Calculated properties

Si–N bond cleavage in the silicon nitride cluster model Si(NH2)F2-N(SiH3)2 by HF with H3PO4 in aqueous solution, 3 further explicit waters, etchant at 1 mol/L, its parts already together, associative path | r²SCAN-D4/SMD//B3LYP-D4 (remark: this method missed its lab check; a structure keeps a stray imaginary mode) | Gibbs free energy of the second intermediate (adduct) relative to the separated reactants at 25 °C -51.9 kJ/mol
the aqueous cleavage of the Si-N bond of Si(NH2)2(OH)-NH2 (a cluster model of silicon nitride) by acid hydrolysis with H3O⁺, 3 further explicit waters, etchant at 1 mol/L, associative path | ωB97M-V/SMD//B3LYP-D4 (remark: this method missed its lab check) | Gibbs free energy of the second intermediate (adduct) relative to the separated reactants at 25 °C -1.3 kJ/mol | Gibbs free energy of the third intermediate (adduct) relative to the separated reactants at 25 °C -83.0 kJ/mol | Gibbs free energy of the fourth transition state (Si-N bond cleavage) relative to the separated reactants at 25 °C -49.5 kJ/mol
In–Sb bond cleavage in In(OH)2(H2O)-SbH2 (a cluster model of InSb) by HCl in aqueous solution, 3 further explicit waters, etchant at 1 mol/L, its parts already together, a path on which the metal first binds the new group | ωB97M-V/SMD//B3LYP-D4 (remark: this method missed its lab check; includes the metal's uptake of water; the metal may hold too few waters) | free energy of intermediate 2, with the bond unbroken and a new non-aqua ligand on the metal centre, relative to the isolated reactants at 25 °C -1.8 kJ/mol